DFT results

[rev-vdW-DF2] HfTaSe4 (space group C2/m): mass density = 8.07 g/cc, energy relative to competing phases = 33 meV per atom, DOS(E_F) = 0.34 per eV per atom